Calculated properties

rocksalt potassium hydride, neutral H self-interstitial (Hᵢ), 32-atom supercell, K-rich conditions by LDA (remark: doubtful: it includes the strain energy of another functional's geometry) -> defect formation enthalpy ΔHf 2.0 eV
W2Mo3S6Se4 (Cm), sheet, 1 layer by MACE-MPA-0+D3(BJ) (machine-learned potential) -> cleaving energy 0.5 J m-2
HfTiMoSi₆ (P2, monoclinic), neutral Mo on the Hf site (Mo(Hf)), supercell size: 36 atoms by r2SCAN -> electronic density of states near the Fermi level (within about 0.4 eV) 0.282 states/eV per atom
Ga₆NP₃As₂ (Pm, monoclinic) by r2SCAN -> V/N 19 Å3/atom